Simulation summary

PbSnSeS in #5 by LDA (remark: doubtful: the cell and its end members may not have kept one structure) => energy of mixing from PbSnS2 and PbSnSe2 in the Pmm2 structure 6.799 meV/atom